As4O2S2TeSe [Cm, monoclinic] by PBEsol → orientationally averaged effective hole mass (harmonic average) 0.480 m_0
Sr2Ag2SeTeF2 [P4mm, tetragonal] by PBEsol → orientationally averaged effective hole mass (harmonic average) 0.443 m_0, shear modulus (VRH average) 26.45 GPa, polycrystalline Young's modulus (Hill) 68.70 GPa, C11 105.1 GPa, C12 33.87 GPa
ordered AlP0.4As0.2Sb0.4 [I-4m2, tetragonal] by PBEsol (remark: doubtful) → orientationally averaged effective hole mass (harmonic average) 0.265 m_0
SrCaMgAsSb [Cmc21, orthorhombic] by PBEsol (remark: doubtful: two programs disagree under PBEsol) → orientationally averaged effective hole mass (harmonic average) 1.020 m_0
RbK2LuBr6 [R3, rhombohedral] by PBEsol (remark: doubtful) → orientationally averaged effective hole mass (harmonic average) 7.126 m_0
ordered Mg0.5Zn0.5MoN2 [P-3m1, trigonal] by optB88-vdW → orientationally averaged effective hole mass (harmonic average) 0.694 m_0
Zn2HfO4 [Fd-3m] by PBEsol (remark: doubtful) → orientationally averaged effective hole mass (harmonic average) 1.662 m_0
CsRbAgSb [P21/m, monoclinic] by PBEsol → orientationally averaged effective hole mass (harmonic average) 1.610 m_0, shear modulus (VRH average) 7.22 GPa, polycrystalline Young's modulus (Hill) 18.90 GPa, VRH Poisson's ratio 0.309, polycrystalline longitudinal elastic wave velocity v_l 2.317 km s⁻¹
ordered In0.4Ga0.4Al0.2Sb [I-4m2, tetragonal] by r²SCAN → orientationally averaged effective hole mass (harmonic average) 0.071 m_0
Ba4BiSb3O10 [P1, triclinic] by r²SCAN → orientationally averaged effective hole mass (harmonic average) 1.771 m_0, maximum zone-centre phonon frequency ω_max of the modelled cell 657.2 1/cm, mixing energy relative to Ba2Bi2O5 and Ba2Sb2O5 in the P21/c structure -7.798 meV atom⁻¹
GeHfO4 [C2221] by r²SCAN (remark: doubtful) → orientationally averaged effective hole mass (harmonic average) 2.655 m_0
ordered LiBaP0.5As0.5 [P-6m2, hexagonal] by PBEsol → orientationally averaged effective hole mass (harmonic average) 0.218 m_0, shear modulus (VRH average) 29.96 GPa, polycrystalline Young's modulus (Hill) 72.28 GPa, C11 85.12 GPa, C12 18.50 GPa
AgLiMgO2 [C2/m, monoclinic] by r²SCAN (remark: doubtful) → orientationally averaged effective hole mass (harmonic average) 2.314 m_0
CdZn2S3 [I-4m2, tetragonal] by LDA → orientationally averaged effective hole mass (harmonic average) 0.313 m_0
ordered Cd0.25Hg0.25Zn0.5Te0.75Se0.25 [Cm, monoclinic] by r²SCAN → orientationally averaged effective hole mass (harmonic average) 0.176 m_0, maximum zone-centre phonon frequency ω_max of the modelled cell 192.5 1/cm, mixing energy relative to CdHgZn2Te4 and CdHgZn2Se4 in the Cm structure 9.129 meV atom⁻¹
Sr2Ca2Mg2Sb2AsP [Cm] by r²SCAN → orientationally averaged effective hole mass (harmonic average) 0.361 m_0, maximum zone-centre phonon frequency ω_max of the modelled cell 294.7 1/cm, mixing energy relative to Sr2Ca2Mg2AsP3 and Sr2Ca2Mg2Sb3As in the Cm structure 21.14 meV atom⁻¹
MgBeSi2As4 [I-4, tetragonal] by TASK → orientationally averaged effective hole mass (harmonic average) 0.297 m_0
YHTe2 [P21/m, monoclinic] by rVV10 → orientationally averaged effective hole mass (harmonic average) 0.354 m_0, shear modulus (VRH average) 13.98 GPa, polycrystalline Young's modulus (Hill) 34.81 GPa, maximum zone-centre phonon frequency ω_max of the modelled cell 1985 1/cm, VRH Poisson's ratio 0.245
ordered Cd0.75Zn0.25S0.75Te0.25 [R3m, rhombohedral] by PBEsol → orientationally averaged effective hole mass (harmonic average) 0.242 m_0, shear modulus (VRH average) 18.80 GPa, polycrystalline Young's modulus (Hill) 50.91 GPa, C11 86.45 GPa, C12 43.47 GPa
SrGeTa2O8 [C2/m] by r²SCAN (remark: doubtful: two programs disagree under PBEsol) → orientationally averaged effective hole mass (harmonic average) 1.726 m_0
ordered In0.2Al0.8N [R-3m, rhombohedral] by r²SCAN → orientationally averaged effective hole mass (harmonic average) 0.828 m_0
InGaAlN3 [Cm, monoclinic] by r²SCAN (remark: doubtful) → orientationally averaged effective hole mass (harmonic average) 0.458 m_0
Rb2TiBr4Cl2 [I4/mmm, tetragonal] by LDA (remark: doubtful) → orientationally averaged effective hole mass (harmonic average) 1.060 m_0
LiIrO2 [P-3m1] by r²SCAN (remark: doubtful) → orientationally averaged effective hole mass (harmonic average) 1.928 m_0
Ag2ZnSiS2Se2 [C2, monoclinic] by PBEsol → orientationally averaged effective hole mass (harmonic average) 0.983 m_0, shear modulus (VRH average) 20.05 GPa, polycrystalline Young's modulus (Hill) 54.58 GPa, VRH Poisson's ratio 0.361, polycrystalline longitudinal elastic wave velocity v_l 4.257 km s⁻¹
Pb3SnO6 [R-3, rhombohedral] by LDA → orientationally averaged effective hole mass (harmonic average) 1.265 m_0, shear modulus (VRH average) 56.55 GPa, polycrystalline Young's modulus (Hill) 145.0 GPa, C11 204.6 GPa, C12 100.1 GPa
Li2TlAsSe4 [I-42m] by HSE06 (remark: doubtful) → orientationally averaged effective hole mass (harmonic average) 0.460 m_0
Pb5CdS6 [P-3m1, trigonal] by PBEsol → orientationally averaged effective hole mass (harmonic average) 0.191 m_0, shear modulus (VRH average) 27.55 GPa, polycrystalline Young's modulus (Hill) 72.22 GPa, C11 95.21 GPa, C12 46.03 GPa
CdAs2PbO6 [R3, rhombohedral] by r2SCAN+rVV10 (remark: doubtful) → orientationally averaged effective hole mass (harmonic average) 4.123 m_0
Li2BaSe2 [I4/mmm, tetragonal] by PBEsol → orientationally averaged effective hole mass (harmonic average) 0.543 m_0, shear modulus (VRH average) 24.95 GPa, polycrystalline Young's modulus (Hill) 62.28 GPa, C11 89.92 GPa, C12 10.95 GPa
ScHf2NbO8 [I-4, tetragonal] by PBEsol → orientationally averaged effective hole mass (harmonic average) 1.716 m_0, shear modulus (VRH average) 43.50 GPa, polycrystalline Young's modulus (Hill) 121.2 GPa, C11 390.1 GPa, C12 143.9 GPa
ordered Sc0.5In0.25Al0.25N [Pm, monoclinic] by mTASK (remark: doubtful) → orientationally averaged effective hole mass (harmonic average) 0.994 m_0